DFT results

Crystal  Case  Method  Remark  Result
a-Si40N40O20  Cd at the Si position (Cd_Si)  HSE06  this method missed its lab check in oxides; a learned potential made the glass; only 2 of 6 sites gave a value  standard deviation over sites of the vertical level above valence band (charge -2 to -1) 0.04 eV
amorphous Al2O3  interstitial Br  HSE06  this method missed its lab check; a learned potential made the glass; only 2 of 6 sites gave a value  standard deviation over sites of the vertical level above valence band (charge -1 to 0) 0.01 eV